r2SCAN run on HgMnS2 [R-3m] finished: net magnetic moment μ = 0.00 μB per atom
r2SCAN run on BaSr7 [Fm-3m] finished: net magnetic moment μ = 0.00 μB per atom
r2SCAN run on La3PdAg [C2/m] finished: net magnetic moment μ = 0.00 μB per atom
r2SCAN run on EuPdF6 [R-3] finished: net magnetic moment μ = 0.88 μB per atom
r2SCAN run on Hf2MnFe3 [R-3m] finished: net magnetic moment μ = 1.20 μB per atom
r2SCAN run on Y4CoIn [F-43m] finished: net magnetic moment μ = 0.00 μB per atom
r2SCAN run on NaPtO3 [R-3] finished: net magnetic moment μ = 0.20 μB per atom
r2SCAN run on MnPd4 [I4/m] finished: net magnetic moment μ = 0.00 μB per atom
r2SCAN+U run on Ac3Ni2MnO9 [P-3m1] finished: net magnetic moment μ = 0.40 μB per atom
r2SCAN run on Mn2Th3N6 [I4/mmm] finished: net magnetic moment μ = 0.00 μB per atom
r2SCAN run on Ti5AgAl4 [P4/mmm] finished: net magnetic moment μ = 0.00 μB per atom
r2SCAN run on MnNi7Sb2As2 [I4/mmm] finished: net magnetic moment μ = 0.36 μB per atom
r2SCAN run on Hf6MnSb2 [P-62m] finished: net magnetic moment μ = 0.00 μB per atom
r2SCAN run on La2Y3Co2 [C2/m] finished: net magnetic moment μ = 0.06 μB per atom
r2SCAN+rVV10 run on SrAgCrTe3 [P21/m] finished: net magnetic moment μ = 0.00 μB per atom
r2SCAN+U run on tetragonal spinel cobalt manganite finished: net magnetic moment μ = 0.00 μB per atom; vs lab value: CoMn2O4 (spinel): saturation moment per atom 0.014 μB (4 K)
r2SCAN+U run on Tl2MgCoF6 [Fm-3m] finished: net magnetic moment μ = 0.00 μB per atom
r2SCAN run on NbVAu [P-1] finished: net magnetic moment μ = 0.00 μB per atom
r2SCAN run on Ba2CuIrO6 [I4/m] finished: net magnetic moment μ = 0.00 μB per atom
r2SCAN run on Li2MgNpSe4 [P2/m] finished: net magnetic moment μ = 0.00 μB per atom
r2SCAN run on MnNiIrAl [F-43m] finished: net magnetic moment μ = 1.25 μB per atom
r2SCAN run on Zr4Co3Cu [Pmm2] finished: net magnetic moment μ = 0.00 μB per atom
r2SCAN+U run on Na3Ni2FeO6 [C2/m] finished: net magnetic moment μ = 0.00 μB per atom
r2SCAN+rVV10 run on KAuNpTe3 [Cmcm] finished: net magnetic moment μ = 0.00 μB per atom